First-principles data

At the HSE06 hybrid DFT level, B substituting for Si at the TiN(001)/Si(001) interface (1.35×10¹⁴ cm⁻²) (remark: an idealized interface; the same calculation in r2SCAN failed its lab check) shows a site energy w.r.t. the main interface site (substitutional, bulk-like Si) of 0.71 eV, an energy change on moving the impurity from the main interface site to a substitutional site in the third atomic layer of Si of 0.19 eV, an E_rel (substitutional, Si atomic layer 2, main interface site = 0) of 0.00 eV and a relative energy when substituting for Si in the first Si atomic layer (main interface site = 0) of 0.11 eV.
According to r2SCAN meta-GGA, substitutional Si on the Ga site at the Pd(001)/GaN(0001) interface (1.42×10¹⁴ cm⁻²) (remark: a lone dopant may differ; an idealized interface; this method failed its lab check on Si and Ge) has a ΔE (substituting for Ga in bulk GaN, relative to the main interface site) of 1.32 eV, an energy on the Ga site in the fifth atomic layer of GaN relative to the main interface site of 0.51 eV, an energy of the impurity replacing Ga in the third atomic layer of GaN with respect to the main interface site of 0.00 eV and an energy on the Ga site in the first atomic layer of GaN relative to the main interface site of 0.34 eV.